Within r²SCAN+rVV10, the band of the rock of CH3 bonded to N (the lower in wavenumber of 2 such; 3 modes per cell) at the reacting site after the step O-H* + Hf(NEtMe)4 → O-Hf(NEtMe)3* + HNEtMe on amorphous SiO₂ surface with 4.1 OH groups per nm² (cell covering 1.5 square nanometres) (remark: such values missed their lab check in r2SCAN+rVV10; one small patch, and a learned potential made the glass; the product may have lower forms) is found to have a harmonic wavenumber of the band's lowest mode of 1106 cm-1 and a harmonic wavenumber of the band's highest mode of 1130 cm-1.